Computed values

compound & space group & functional & calculated DD-RSH-CAM E_g(min. direct) − E_g(fundamental) [eV] \\
\hline
O8Ti3Zn2 & Cmce, No. 64 & DD-RSH-CAM with spin-orbit coupling & 0.00 \\
zircon-type YAsO4 & I41/amd & DD-RSH-CAM with spin-orbit coupling & 0.00 \\
MgCN2 (magnesium cyanamide) & Cmcm, No. 63 & DD-RSH-CAM & 0.10 \\
S6Sb2Si3 & P-1, No. 2 & DD-RSH-CAM with spin-orbit coupling & 0.16 \\
BaO6SrTaY & Pc, No. 7 & DD-RSH-CAM with spin-orbit coupling & 0.02 \\
MgSiO3 (magnesium metasilicate) & P63/mmc, No. 194 & DD-RSH-CAM & 0.66 \\
LBO (lithium triborate) & Pna21, No. 33 & DD-RSH-CAM & 0.00 \\
InVO4 (indium vanadate) & Cmmm, No. 65 & DD-RSH-CAM with spin-orbit coupling & 0.00 \\